{"compound": "solid Rh(hfac)(C2H4)2", "system": "molecular crystal, orthorhombic, sp. gr. Pnma, 4 f.u. per unit cell", "method": "PBE0-D4//rev-vdW-DF2", "remark": "the same calculation in rev-vdW-DF2 missed its lab check on differences between like compounds; melting and decomposition are ignored; this method overstates metal-organics' vapor pressures, on average over tenfold", "decadic logarithm of the saturation pressure p_sat in Pa at -25 °C": 0.5, "decadic logarithm of the saturation pressure p_sat in Pa at 25 °C": 3.2, "decadic logarithm of the saturation pressure p_sat in Pa at 75 °C": 5.1, "T_sub at a vapor pressure of 1 Torr [K]": 276}
{"compound": "solid Zr2(C6H18N4Si)2(NMe2)4 (C6H18N4Si has SMILES CN(C)[Si]([N-2])(N(C)C)N(C)C)", "system": "molecular crystal, space group C2/c, 2 formula units per primitive cell", "method": "r2SCAN+rVV10//rev-vdW-DF2", "remark": "the same calculation in rev-vdW-DF2 missed its lab check on differences between like compounds; melting and decomposition are ignored", "decadic logarithm of the saturation pressure p_sat in Pa at 25 °C": -11.8, "decadic logarithm of the saturation pressure p_sat in Pa at 175 °C": -1.2, "decadic logarithm of the saturation pressure p_sat in Pa at 225 °C": 0.8, "decadic logarithm of the saturation pressure p_sat in Pa at 275 °C": 2.6, "T_sub at a vapor pressure of 1 Torr [K]": 535}
{"compound": "solid Hf(C9H27Si4)(NMe2)3 (C9H27Si4 has SMILES C[Si](C)(C)[Si-]([Si](C)(C)C)[Si](C)(C)C)", "system": "R3c phase, molecular solid, 2 formula units in each primitive cell", "method": "PBE0-D4//rev-vdW-DF2", "remark": "the same calculation in rev-vdW-DF2 missed its lab check on differences between like compounds; melting and decomposition are ignored; this method overstates metal-organics' vapor pressures, on average over tenfold", "decadic logarithm of the saturation pressure p_sat in Pa at 25 °C": -1.6, "decadic logarithm of the saturation pressure p_sat in Pa at 125 °C": 3.2, "decadic logarithm of the saturation pressure p_sat in Pa at 175 °C": 4.8, "decadic logarithm of the saturation pressure p_sat in Pa at 225 °C": 6.1, "T_sub at a vapor pressure of 1 Torr [K]": 370}
{"compound": "solid Nb(C2H6Se)Cl5 (C2H6Se has SMILES C[Se]C)", "system": "molecular crystal, space group Cmc21, 2 formula units per primitive cell", "method": "r2SCAN-D4//rev-vdW-DF2", "remark": "the same calculation in rev-vdW-DF2 missed its lab check on differences between like compounds; melting and decomposition are ignored; this method overstates metal-organics' vapor pressures, on average over tenfold", "decadic logarithm of the saturation pressure p_sat in Pa at 25 °C": 1.1, "decadic logarithm of the saturation pressure p_sat in Pa at 50 °C": 2.2, "decadic logarithm of the saturation pressure p_sat in Pa at 100 °C": 3.9, "decadic logarithm of the saturation pressure p_sat in Pa at 150 °C": 5.2, "T_sub at a vapor pressure of 1 Torr [K]": 322}